An O atom (neighbours Ga at 1.87 Å (which has 4 O), Ga at 1.91 Å (4 O), In at 2.33 Å (6 O), In at 2.37 Å (7 O); 3.96 Å from the defect) at an O vacancy (charge 0; the missing O was bonded to 3 In and 1 Ga; nearest metals In at 2.0 Å, In at 2.1 Å, In at 2.1 Å, Ga at 2.3 Å and Ga at 4.0 Å) in amorphous ternary oxide containing indium and gallium in a mole ratio of 2 to 1 was studied in r2SCAN ΔSCF (remark: not checked against measurements; a learned potential made the glass; it may ionize in a larger cell), where its ΔBE(O 1s) relative to the O mean in the defect-free film equals 0.37 eV.
Vacancy-assisted calcium migration in NbSi₂ (niobium disilicide) in P6₂22, No. 180 (on Si's site, paired with a vacancy of Si) was studied in r2SCAN meta-GGA, where its QB(Ca, TS) from Bader charge analysis equals 1.11 e, its magnetic moment of Ca at the transition state equals 0 μB, its V_rel (saddle point) equals 13.8 Å³, its minimum Ca-Si distance at the transition state equals 2.70 angstrom and its minimum Ca-Nb distance at the transition state equals 2.77 angstrom.
Within LDA on r2SCAN+rVV10 geometries, a wurtzite Al₀.₇₅Y₀.₂₅N(0001) capacitor with short-circuited Ni(111) electrodes (8 cation planes thick, ordered alloy with zigzag chains of the rarer cation, fcc Ni strained to fit the film, abrupt single-domain model) (remark: the same calculation in HSE06 missed its lab check) is found to have an electron barrier Φe at the interface with negative bound polarization charge of 1.20 eV, a Φn (P pointing toward the interface) of 1.56 eV, a hole barrier Φh at the interface with negative bound polarization charge of 1.57 eV and a hole SBH at the interface on the head side of the polarization vector of 1.22 eV.
Within r2SCAN+rVV10, a free-standing Hf₀.₅Zr₀.₅O₂ slab (parent phase: polar orthorhombic Pca21, orientation: (001), cation layers: 8) (polar axis c, Hf and Zr in alternate planes, in-plane lattice relaxed, with areas as cut, bare, faces named by its polarization as cut) (remark: not checked against measurements; the film left that phase as it relaxed, and what it became depends on the search) is found to have an average bond length d_avg of O coordinated to 3 metal atoms at the surface with negative polarization charge of 2.07 angstrom and an average Bader charge of 3-fold cation-coordinated oxygen at the negatively polarized surface of -1.30 e.
Within DD-r2SCAN, an osmium-on-germanium substitution in rutile germanium oxide (in its lowest form at each charge) (remark: the spin is unsure; not checked against measurements) is found to have a (+2/+1) CTL above the VBM of 0.96 eV, a dε(+2/+1)/dP, referenced to the VBM of 4 meV/GPa and a pressure coefficient of the (+2/+1) transition level relative to the conduction band, as depth below the CBM of 49 meV/GPa.
Within HSE06 at r2SCAN's lattice, Mg on C's site next to N on C's site in C in Fd-3m (charge -1, C3v symmetry) is found to have an interatomic distance d_N–C from the defect N, averaged over 3 adjacent C atoms of 1.479 angstrom.
La migration by the vacancy mechanism in Ru2Al3 in I4/mmm (on Ru's site, paired with a vacancy of Ru) was studied in optB86b-vdW on r2SCAN geometries (remark: the same calculation in r2SCAN missed its lab check), where its diffusion activation energy at constant vacancy concentration equals 2.22 eV.
Within ωB97X-D3(BJ), the gas-phase complex formed between RhCl₃ and CH₃C(O)OH before protolysis releases HCl and leaves Rh(CH₃C(O)O)Cl₂ (singlet) is found to have a Rh-Cl internuclear distance for the bond broken in going from reactants to products of 2.21 angstrom, a Rh-Cl MBO (bond broken on reaction) of 0.97, a H-O internuclear distance for the bond broken in going from reactants to products of 0.99 angstrom, a H-O MBO (bond broken on reaction) of 0.87, a rhodium–oxygen distance for the bond that the reaction forms of 2.10 angstrom and a bond order (Mayer) of the Rh–O bond formed on going from reactants to products of 0.33.
a single adsorbed Rh atom on Rh(111) with S coadsorbed at 0.25 ML was studied in r2SCAN+rVV10 (remark: not checked against measurements; the program warned about an electronic state; the slab's magnetism may be an artefact; the added element's arrangement is assumed), where its minimum activation energy for surface diffusion by hopping equals 0.546 eV.
An O atom (neighbours In at 2.11 Å (which has 6 O), In at 2.11 Å (6 O), In at 2.27 Å (6 O), In at 2.64 Å (6 O)) in amorphous In2O3 (defect-free, quenched sample 5, 1 eV broadening, energy scale calibrated to ZnO's measured peak) was studied in LAK with a full core hole on r2SCAN geometries (remark: such values missed their lab check; a learned potential made the glass), where its O K-edge absorption onset at a cross section of 0.25 Mb equals 531.15 eV, its O K-edge XAS centroid (528–548 eV) equals 538.11 eV, its E_peak (O K-edge XAS, peak 1 of 4) equals 532.8 eV, its energy position of oxygen K-edge XANES peak 2 of 4 equals 535.6 eV, its O K-edge absorption peak energy (3rd of 4 peaks) equals 539.7 eV and its oxygen K-edge absorption peak energy (4th of 4 peaks) equals 543.5 eV.
A complex of a hafnium-on-aluminum substitution and a vacancy on the oxygen sublattice in α-aluminium oxide (charge 0, spin 1/2, about C1 symmetry, nucleus: Al with 5 O at 1.85 to 2.00 Å, 3.15 Å from the atom with the most spin) was studied in r2SCAN on HSE06 geometries (remark: the isotropic part lacks core polarization), where its a_iso(²⁷Al) equals -56.7 MHz and its ²⁷Al dipolar hyperfine coupling b (A∥ = a_iso + 2b) equals -2.79 MHz.
The band of the twist of NH2 bonded to two Hf (mixed with the wag of NH2 bonded to two Hf; one mode per cell) at the reacting site before the step N-H* + SiMe3(NMe2) → N-SiMe3* + HNMe2 on amine-functionalized monoclinic HfO₂(001) (3.8 bridging NH₂ per nm², 3.8 bridging OH per nm²) (1.1 nm² cell) was studied in r2SCAN+rVV10 (remark: such values missed their lab check in r2SCAN+rVV10; less sure, as it couples to atoms that were held), where its harmonic frequency equals 689 1/cm and its harmonic wavenumber ν̃ of the deuterated analogue (D instead of H) equals 498 1/cm.
Within r2SCAN meta-GGA, layered hexagonal (held flat) AlN with Sr on 8.33% of the cation sites and Hf on 8.33% of the cation sites (stress-free, one quasi-random Al40Sr4Hf4N48 cell) (remark: not checked against measurements) is found to have an E − Ewz of 271.0 meV per formula unit.
substitutional Sn on the Cu sublattice at the Σ5 (310)/[001] STGB in θ-CuAl₂ (one solute atom per 0.91 nm²) was studied in r2SCAN meta-GGA (remark: not checked against measurements), where its minimum segregation energy over all sites, relative to a substitutional site in bulk CuAl₂ (negative if bound) equals -0.34 eV.
Within r2SCAN on HSE06 geometries, a complex of a carbon-on-boron substitution and a vacancy on the nitrogen sublattice in hexagonal boron nitride (at the measured lattice, charge +1, spin 1/2, about C2v symmetry, nucleus: C with 2 N at 1.32 Å, part of the defect and with the most spin) is found to have an integrated spin magnetization in the atom's Voronoi volume of 0.585 electrons.
Within BEEF-vdW on rev-vdW-DF2 geometries, an ordered monolayer of the silanetriol C11H26O4Si (O-H* + R-Si(OH)3 → O-Si(OH)2R* + H2O, R = 11-hydroxyundecyl) on 4H-SiC(0001), with one OH on each top Si atom (4.88 molecules per nm², 2 per cell) (remark: this kind of calculation missed its lab check; on the hexagonally stacked one of this polytype's two terraces; such changes were mostly too negative; the silanes aren't cross-linked; the uncoated slab has two close forms, which differ in work function) is found to have a Φ_coated − Φ_uncoated (step in E_vac at zero band bending) of 1.68 eV.